Computed values

According to r2SCAN+rVV10, a surface Ti atom (bonded to 5 N, and to S of the adsorbate; 0.1 Å below the adsorbate-free surface's top heavy atom) beside intact adsorbed EtSH on bare (100) face of TiN (surface coverage 0.86 nm⁻²) has a minimum Ti–N bond length of 2.07 Å, a d_max(Ti–N) of 2.13 Å and a d(Ti–S_ads) of 2.68 Å.